r2SCAN with HSE06 band edges predicts that antimony at the lithium position in ferroelectric LiTaO3 (atoms exchanged with reservoirs of the pure elements) (remark: an unsure finite-size correction; not checked against measurements) has a defect formation enthalpy with the Fermi energy at midgap of 2.20 eV and an energetically most favorable charge state, Fermi level halfway between VBM and CBM of 4 e. r2SCAN with HSE06 band edges gives interstitial B in rutile SnO2 [P42/mnm] (with the pure elements as reservoirs) (remark: a lower state may be missing; an unsure finite-size correction; not checked against measurements) a defect formation enthalpy with the Fermi energy at midgap of -3.96 eV and an energetically most favorable charge state, Fermi level halfway between VBM and CBM of 3 e. r2SCAN with HSE06 band edges gives sodium at the gallium position in β-Ga2O3 [C2/m] (4i Wyckoff site, 6 O neighbours, mean distance 1.99 Å, chemical potentials set to the elemental phases) (remark: not checked against measurements) a defect formation enthalpy with the Fermi energy at midgap of 4.26 eV and an energetically most favorable charge state, Fermi level halfway between VBM and CBM of -2 e. hybrid DFT (HSE06) predicts that sodium at the hafnium position in HfZrO4 [P2_1] (chemically ordered alloy, elemental reservoirs (Δμ_i = 0 for all species)) (remark: a hybrid suits this metal reservoir poorly; not checked against measurements) has a defect formation enthalpy with the Fermi energy at midgap of 7.21 eV, an energetically most favorable charge state, Fermi level halfway between VBM and CBM of -3 e, a defect formation energy ΔH_D,q (q = 0, E_F = E_V) of 11.66 eV, a defect formation energy ΔH_D,q (q = -1, E_F = E_V) of 12.75 eV and a defect formation energy ΔH_D,q (q = -3, E_F = E_V) of 15.82 eV. rev-vdW-DF2 with HSE06 band edges gives titanium at the lithium position in ferroelectric LiNbO3 [R3c] (atoms exchanged with reservoirs of the pure elements) (remark: not checked against measurements) a defect formation enthalpy with the Fermi energy at midgap of -4.23 eV and an energetically most favorable charge state, Fermi level halfway between VBM and CBM of 3 e. rev-vdW-DF2 with HSE06 band edges predicts that iron at the scandium position in ScAl7N8 [Cm] (chemically ordered alloy, elemental reservoirs (Δμ_i = 0 for all species)) (remark: not checked against measurements) has a defect formation enthalpy with the Fermi energy at midgap of 3.70 eV and an energetically most favorable charge state, Fermi level halfway between VBM and CBM of 0.00 e. rev-vdW-DF2 with HSE06 band edges gives Sc on Si's site in alpha-Si3N4 [P31c] (on the 6c site with 4 N neighbours at a mean 1.74 Å, with the pure elements as reservoirs) (remark: not converged with the cell's size; not checked against measurements) a defect formation enthalpy with the Fermi energy at midgap of -0.05 eV and an energetically most favorable charge state, Fermi level halfway between VBM and CBM of -1 e. rev-vdW-DF2 with HSE06 band edges predicts that interstitial K in ZrSiO4 [I41/amd] (with the pure elements as reservoirs) (remark: a lower state may be missing; not checked against measurements) has a defect formation enthalpy with the Fermi energy at midgap of 4.31 eV and an energetically most favorable charge state, Fermi level halfway between VBM and CBM of 1 e. rev-vdW-DF2 with HSE06 band edges gives magnesium at the indium position in ZnInGaO4 [R3m] (atoms exchanged with reservoirs of the pure elements) (remark: not checked against measurements) a defect formation enthalpy with the Fermi energy at midgap of -0.96 eV and an energetically most favorable charge state, Fermi level halfway between VBM and CBM of -1 e. hybrid DFT (HSE06) predicts that bromine at the selenium position in 2H-WSe2 [P6_3/mmc] (atoms exchanged with reservoirs of the pure elements) (remark: not checked against measurements) has a defect formation enthalpy with the Fermi energy at midgap of 1.54 eV, an energetically most favorable charge state, Fermi level halfway between VBM and CBM of 1 e and a defect formation energy ΔH_D,q (q = +1, E_F = E_V) of 0.78 eV. rev-vdW-DF2 with HSE06 band edges predicts that arsenic at the molybdenum position in 3R-MoS2 [R3m] (atoms exchanged with reservoirs of the pure elements) (remark: not checked against measurements) has a defect formation enthalpy with the Fermi energy at midgap of 5.01 eV and an energetically most favorable charge state, Fermi level halfway between VBM and CBM of -1 e. rev-vdW-DF2 with HSE06 band edges gives interstitial Mg in cubic SrTiO3 [Pm-3m] (with the pure elements as reservoirs) (remark: a lower state may be missing; not checked against measurements) a defect formation enthalpy with the Fermi energy at midgap of 0.03 eV and an energetically most favorable charge state, Fermi level halfway between VBM and CBM of 2 e. r2SCAN with HSE06 band edges predicts that a fluorine interstitial in GeSi3 [P-4m2] (chemically ordered alloy, elemental reservoirs (Δμ_i = 0 for all species)) (remark: a lower state may be missing; not checked against measurements) has a defect formation enthalpy with the Fermi energy at midgap of -1.91 eV and an energetically most favorable charge state, Fermi level halfway between VBM and CBM of 1 e. rev-vdW-DF2 with HSE06 band edges gives boron at the silicon position in 4H-SiC (Wyckoff site 2b, CN = 4 (C), d_avg = 1.89 Å, elemental reservoirs) (remark: not checked against measurements) a defect formation enthalpy with the Fermi energy at midgap of 1.44 eV and an energetically most favorable charge state, Fermi level halfway between VBM and CBM of -1 e. hybrid DFT (HSE06) predicts that a copper interstitial in cubic In2O3 (atoms exchanged with reservoirs of the pure elements) (remark: a lower state may be missing; not checked against measurements) has a defect formation enthalpy with the Fermi energy at midgap of 1.05 eV, an energetically most favorable charge state, Fermi level halfway between VBM and CBM of 2 e, a defect formation energy ΔH_D,q (q = +3, E_F = E_V) of -1.56 eV, a defect formation energy ΔH_D,q (q = +2, E_F = E_V) of -1.55 eV and a defect formation energy ΔH_D,q (q = +1, E_F = E_V) of -0.19 eV. hybrid DFT (HSE06) predicts that interstitial Cl in alpha-GeTe [R3m] (with the pure elements as reservoirs) (remark: a lower state may be missing; the guest may have taken a host atom's site; not checked against measurements) has a defect formation enthalpy with the Fermi energy at midgap of 0.63 eV, an energetically most favorable charge state, Fermi level halfway between VBM and CBM of -1 e and a defect formation energy ΔH_D,q (q = -1, E_F = E_V) of 1.00 eV.